Calculated properties

crystal	symmetry	case	functional	result
CoGeSn	P4/nmm	-	PET-MAD, harmonic, on a structure that the potential relaxed and DFT didn't	frequency of the softest zone-centre optic mode with a machine-learning interatomic potential (negative when imaginary) 75 1/cm; MLIP highest zone-center phonon frequency without the non-analytical correction 224 1/cm; phonon ω_min over cell-doubling q (ML potential, < 0 if imaginary) 51 1/cm; wavenumber of the largest imaginary mode from a machine-learned force field (written as negative, 0 if absent) 0 1/cm; highest phonon wavenumber calculated with a machine-learning force field 244 1/cm; average vibrational frequency calculated with a machine-learned force field 154 1/cm
GeNiO6W	P2/c	-	r2SCAN+U	theoretical Eg (direct) 2.90 eV
CMn4OsTcZn2	Pmmm	(112) face	r²SCAN	surface energy σ 2.03 J/m²
Al2O8Si2V	P-3	-	r2SCAN+U	formation energy from the elements -3.06 eV atom⁻¹